With DFT (r2SCAN), we obtain for wurtzite Zn0.67Mg0.33O with Al on 12.5% of the cation sites and compensating vacancies on 6.25% of the cation sites (stress-free, one quasi-random Zn23Mg16Al6O48 cell, lowest unconstrained path found for polarization reversal in 48 formula units) (remark: not checked against measurements) a ferroelectric switching energy barrier of 24.4 meV per formula unit.